Ga4P3Bi (space group I-42m) was studied in PET-OMAD-S (machine-learned potential), where its single-crystal elastic constant C44 equals 49.36 GPa, its ν_H equals 0.265, its longitudinal sound speed in the polycrystalline material equals 4.654 km/s, its speed of sound (shear waves, polycrystal) equals 2.633 km/s and its elastic Debye temperature θ_D equals 309.3 K.
NbNi6Ge6 (space group P6/mmm) was studied in r2SCAN meta-GGA, where its volume equals 13 Å³/atom.
SrCaPt4Sb4 (space group P4mm) (biaxially strained by +3% in the (001) plane) was studied in OFR2, where its volume equals 23 Å³/atom.
ScBr2I (space group C2/m) (+1.2% biaxial strain in the (001) plane) was studied in DFT-LDA, where its calculated band gap equals 2.4 eV.
Within AK13, Ga2SeS (space group P2/m) (+1% axial strain along [010] at fixed cross-section) is found to have a harmonic mean of the directional hole effective masses of 0.839 m_e.
Y6ScAlN8 (space group P2/m) was studied in r2SCAN meta-GGA, where its volume equals 13 Å³/atom.
VS2 (space group R-3m) was studied in MS0 (remark: not the ground state; doubtful), where its DOS within ~0.2 eV of E_F equals 0.705 states/eV per atom and its mean Fermi velocity ⟨v_F⟩ equals 3.167 10⁵ m/s.
Be2Si2NAs3 (space group C2) was studied in HSE06 hybrid DFT, where its mass per unit volume equals 4.204 g/cm^3, its ⟨d_NN⟩ equals 1.973 Å, its lattice constant a equals 10.99 Å, its cell length b equals 5.033 Å, its c-axis lattice parameter equals 5.004 Å and its conventional-cell β equals 116.7 deg.
Within PET-OMat-S (machine-learned potential), Mn3Ga (space group P6_3/mmc) (at p = 2 GPa) (remark: not the ground state) is found to have a volume of 12 Å³/atom.
CuIn2PtO6 (space group R3) was studied in r²SCAN-L, where its DOS within ~0.2 eV of E_F equals 0.396 states/eV per atom, its spin polarisation in the vicinity of the Fermi level equals -99.92 % and its largest atomic spin magnetic moment equals 0.578 Bohr magnetons.
Mo3Pd (space group Pm-3n) (on the lattice of Nb3Pd) was studied in r2SCAN meta-GGA, where its ⟨d_NN⟩ equals 2.664 Å and its average Mo-site bond length (14 nearest neighbors) equals 3.007 Å.
Within PET-OMat-S (machine-learned potential), VPd (space group P4/mmm) is found to have a single-crystal elastic constant C44 of 113.7 GPa, a maximum zone-centre phonon frequency ω_max of the modelled cell of 232.6 cm⁻¹, a ν_H of 0.283, a longitudinal sound speed in the polycrystalline material of 5.771 km/s, a speed of sound (shear waves, polycrystal) of 3.173 km/s and an elastic Debye temperature θ_D of 435.1 K.